Simulation summary

- PtCu2 [I41/amd, tetragonal]: DFT-PBEsol density of states within about 0.4 eV of the Fermi level 0.534 states/eV per atom
- Ag6Au2Al [Immm]: vdW-DF2 density of states within about 0.4 eV of the Fermi level 0.300 states/eV per atom, energy of mixing from Ag8Al and Au8Al in the I4/mmm structure -37.78 meV/atom
- ZrIn2Ga [P4/mmm]: DFT (LDA) density of states within about 0.4 eV of the Fermi level 0.436 states/eV per atom
- Ca5InSi2 [Fmmm, orthorhombic], neutral Ca_In defect, 32-atom supercell: DFT (r2SCAN) density of states within about 0.4 eV of the Fermi level 0.486 states/eV per atom
- Cu3Sn [P63/mmc, hexagonal], Au_Sn defect, doped with 25% gold: DFT (r2SCAN) density of states within about 0.4 eV of the Fermi level 0.275 states/eV per atom
- Ba2LaTi2O7 [I4/mmm], neutral C interstitial, 24-atom cell: MVS density of states within about 0.4 eV of the Fermi level 0.141 states/eV per atom
- LaFe2Ga9 [P6/mmm], neutral Ga interstitial, 24-atom cell: DFT (r2SCAN) density of states within about 0.4 eV of the Fermi level 0.293 states/eV per atom
- GdCo2Ge2 [I4/mmm]: DFT-PBEsol density of states within about 0.4 eV of the Fermi level 0.720 states/eV per atom, largest spin moment on one atom 7.032 μB